DFT results

r2SCAN predicts that Ra3UO6 (P21/c, No. 14) has a U 6d electron count per atom (filled states) of 1.8, a centre of gravity of the occupied U 6d states with respect to the top of the valence band of -2.72 eV, a U 5f electron count per atom (filled states) of 2.5, a centre of gravity of the occupied U 5f states with respect to the top of the valence band of -1.57 eV, an O 2p electron count per atom (filled states) of 5.0 and a centre of gravity of the occupied O 2p states with respect to the top of the valence band of -1.62 eV. r²SCAN+rVV10 predicts that MoH5C9O3F3 (P1, No. 1) has a Mo 4d electron count per atom (filled states) of 5.0, a centre of gravity of the occupied Mo 4d states with respect to the top of the valence band of -2.16 eV, a H 1s electron count per atom (filled states) of 0.7, a centre of gravity of the occupied H 1s states with respect to the top of the valence band of -6.29 eV, a C 2p electron count per atom (filled states) of 2.5 and a centre of gravity of the occupied C 2p states with respect to the top of the valence band of -5.12 eV. r2SCAN predicts that Ag2Au4Ga (Cmmm, No. 65) has a Ga 4p electron count per atom (filled states) of 2.5 and an occupied Ga 4p band center relative to the Fermi level of -4.40 eV. r²SCAN+rVV10 predicts that Ba2MgZnSb4 (I-4m2) has a Ba 5p electron count per atom (filled states) of 6.0, an occupied Ba 5p band center relative to the Fermi level of -13.67 eV, a Zn 3d electron count per atom (filled states) of 10, an occupied Zn 3d band center relative to the Fermi level of -7.67 eV, a Sb 5s electron count per atom (filled states) of 1.8 and an occupied Sb 5s band center relative to the Fermi level of -9.04 eV. r2SCAN gives Y2ScCu (P4mm, No. 99) an Y 4d electron count per atom (filled states) of 2.1, an occupied Y 4d band center relative to the Fermi level of -1.19 eV, a Sc 3d electron count per atom (filled states) of 1.8, an occupied Sc 3d band center relative to the Fermi level of -1.33 eV, a Cu 3d electron count per atom (filled states) of 9.7 and an occupied Cu 3d band center relative to the Fermi level of -3.25 eV. r²SCAN+rVV10 predicts that K3Pu2ZrSe6 (C2/m, No. 12) has a Se 4p electron count per atom (filled states) of 4.7 and an occupied Se 4p band center relative to the Fermi level of -3.55 eV. r²SCAN+rVV10 gives GaH2(BH4) (C2/c) a Ga 4s electron count per atom (filled states) of 1.0, a centre of gravity of the occupied Ga 4s states with respect to the top of the valence band of -4.78 eV, a Ga 4p electron count per atom (filled states) of 1.5, a centre of gravity of the occupied Ga 4p states with respect to the top of the valence band of -1.87 eV, a B 2p electron count per atom (filled states) of 2.7 and a centre of gravity of the occupied B 2p states with respect to the top of the valence band of -2.20 eV. r2SCAN gives Na2Tl2PdO6 (C2/m, No. 12) an O 2p electron count per atom (filled states) of 4.9 and a centre of gravity of the occupied O 2p states with respect to the top of the valence band of -2.20 eV. r2SCAN gives Zr2Ni2Ge (C2/c, No. 15) a Ge 4p electron count per atom (filled states) of 3.2 and an occupied Ge 4p band center relative to the Fermi level of -3.61 eV. r2SCAN predicts that Ta2Nb4Mo (P-1, No. 2) has a Ta 5d electron count per atom (filled states) of 3.9, an occupied Ta 5d band center relative to the Fermi level of -1.79 eV, a Nb 4d electron count per atom (filled states) of 4.3, an occupied Nb 4d band center relative to the Fermi level of -1.73 eV, a Mo 4d electron count per atom (filled states) of 5.3 and an occupied Mo 4d band center relative to the Fermi level of -1.98 eV. r2SCAN predicts that CaNiPdP2 (I-4m2, No. 119) has a Ni 3d electron count per atom (filled states) of 9.0, an occupied Ni 3d band center relative to the Fermi level of -1.90 eV, a Pd 4d electron count per atom (filled states) of 9.3, an occupied Pd 4d band center relative to the Fermi level of -4.18 eV, a P 3p electron count per atom (filled states) of 3.9 and an occupied P 3p band center relative to the Fermi level of -4.73 eV. r2SCAN predicts that CuTaF6 (I4/m, No. 87) has a Cu 3d electron count per atom (filled states) of 9.8, a centre of gravity of the occupied Cu 3d states with respect to the top of the valence band of -0.42 eV, a Ta 5d electron count per atom (filled states) of 2.1, a centre of gravity of the occupied Ta 5d states with respect to the top of the valence band of -8.49 eV, a F 2p electron count per atom (filled states) of 5.5 and a centre of gravity of the occupied F 2p states with respect to the top of the valence band of -7.18 eV. r²SCAN+rVV10 predicts that Ba2SrZn2Ge2 (R-3m, No. 166) has a Ba 5p electron count per atom (filled states) of 6.0, an occupied Ba 5p band center relative to the Fermi level of -14.34 eV, a Zn 3d electron count per atom (filled states) of 10, an occupied Zn 3d band center relative to the Fermi level of -7.57 eV, a Ge 4s electron count per atom (filled states) of 1.7 and an occupied Ge 4s band center relative to the Fermi level of -8.44 eV. r2SCAN gives RbLaP4O12 (P21) a P 3p electron count per atom (filled states) of 1.1, a centre of gravity of the occupied P 3p states with respect to the top of the valence band of -5.56 eV, an O 2p electron count per atom (filled states) of 5.0 and a centre of gravity of the occupied O 2p states with respect to the top of the valence band of -2.72 eV. r²SCAN+U predicts that Mn3W(PO4)6 (R3) has a Mn 3d electron count per atom (filled states) of 4.7, a centre of gravity of the occupied Mn 3d states with respect to the top of the valence band of -4.15 eV, a W 5d electron count per atom (filled states) of 3.0, a centre of gravity of the occupied W 5d states with respect to the top of the valence band of -5.57 eV, a P 3p electron count per atom (filled states) of 1.0 and a centre of gravity of the occupied P 3p states with respect to the top of the valence band of -5.17 eV. r2SCAN gives AgZn2WO6 (P21/c, No. 14) an Ag 4d electron count per atom (filled states) of 9.4, a centre of gravity of the occupied Ag 4d states with respect to the top of the valence band of -3.15 eV, a Zn 3d electron count per atom (filled states) of 9.9, a centre of gravity of the occupied Zn 3d states with respect to the top of the valence band of -4.99 eV, a W 5d electron count per atom (filled states) of 3.0 and a centre of gravity of the occupied W 5d states with respect to the top of the valence band of -4.93 eV. r2SCAN predicts that YCo3Ga2 (P-62m, No. 189) has a Ga 4p electron count per atom (filled states) of 2.5 and an occupied Ga 4p band center relative to the Fermi level of -3.25 eV. r²SCAN+U predicts that MgMn2(PO4)2F2 (P-1, No. 2) has a F 2p electron count per atom (filled states) of 5.8 and a centre of gravity of the occupied F 2p states with respect to the top of the valence band of -3.50 eV. r2SCAN gives Sr2Nb2O5N (P4/mmm, No. 123) a Nb 4d electron count per atom (filled states) of 2.8, an occupied Nb 4d band center relative to the Fermi level of -5.68 eV, an O 2p electron count per atom (filled states) of 5.0, an occupied O 2p band center relative to the Fermi level of -5.54 eV, a N 2p electron count per atom (filled states) of 4.3 and an occupied N 2p band center relative to the Fermi level of -3.80 eV. r2SCAN predicts that Y10OsAl3 (P63/mmc, No. 194) has an Y 4d electron count per atom (filled states) of 2.0, an occupied Y 4d band center relative to the Fermi level of -1.37 eV, an Os 5d electron count per atom (filled states) of 7.2, an occupied Os 5d band center relative to the Fermi level of -2.30 eV, an Al 3p electron count per atom (filled states) of 2.4 and an occupied Al 3p band center relative to the Fermi level of -1.86 eV. r²SCAN+rVV10 predicts that C22H24O6S2 (P-1, No. 2) has a S 3p electron count per atom (filled states) of 4.0 and a centre of gravity of the occupied S 3p states with respect to the top of the valence band of -2.24 eV. r²SCAN+rVV10 gives Tl2AgU2Se6 (C2/m, No. 12) a U 5f electron count per atom (filled states) of 2.8, an occupied U 5f band center relative to the Fermi level of -1.18 eV, a Se 4p electron count per atom (filled states) of 4.4 and an occupied Se 4p band center relative to the Fermi level of -2.64 eV. r2SCAN predicts that MgNbNi2 (P4/mmm) has a Nb 4d electron count per atom (filled states) of 4.4, an occupied Nb 4d band center relative to the Fermi level of -2.48 eV, a Ni 3d electron count per atom (filled states) of 8.9 and an occupied Ni 3d band center relative to the Fermi level of -2.02 eV. r2SCAN predicts that La10Ga3Ge3 (P-62m, No. 189) has a Ga 4p electron count per atom (filled states) of 2.2, an occupied Ga 4p band center relative to the Fermi level of -1.01 eV, a Ge 4s electron count per atom (filled states) of 1.4, an occupied Ge 4s band center relative to the Fermi level of -7.84 eV, a Ge 4p electron count per atom (filled states) of 3.0 and an occupied Ge 4p band center relative to the Fermi level of -1.69 eV.